Computed values

reaction Mo((CH3)3CN)2(N(CH3)2)2(g) + 2 BH3(g) → Mo(s) + 2 BH2N(CH3)2(g) + 3 C2H4(g) + 2 HCN(g) + 3 H2(g)
functional: RPBE//rev-vdW-DF2
remark: this method missed its lab check, putting depositions too far uphill
electronic reaction energy: 2.12 eV
reaction free energy with each gas at 1 bar (200 °C): -3.44 eV
reaction free energy with each gas at 1 bar (300 °C): -4.44 eV
reaction free energy with each gas at 1 bar (400 °C): -5.43 eV

the reaction Ru(PhEt)(chd)(g) + 2 H2(g) → Ru(s) + C6H6(g) + 4 C2H4(g), PhEt: ethylbenzene, chd: 1,3-cyclohexadiene
functional: optB88-vdW//rev-vdW-DF2
remark: this method missed its lab check, putting depositions too far uphill
electronic reaction energy: 0.73 eV
reaction free energy with each gas at 1 bar (200 °C): -1.17 eV
reaction free energy with each gas at 1 bar (300 °C): -1.58 eV
reaction free energy with each gas at 1 bar (400 °C): -1.98 eV

reaction Rh(EtCp)(CO)2(g) + 5/4 O2(g) → Rh(s) + cyclo[C(CHCH3)CHCHCHCH](g) + 2 CO2(g) + 1/2 H2O(g)
functional: r2SCAN+rVV10//rev-vdW-DF2
remark: this method missed its lab check, putting depositions too far uphill
electronic reaction energy: -4.91 eV
reaction free energy with each gas at 1 bar (200 °C): -5.66 eV
reaction free energy with each gas at 1 bar (300 °C): -5.81 eV
reaction free energy with each gas at 1 bar (400 °C): -5.96 eV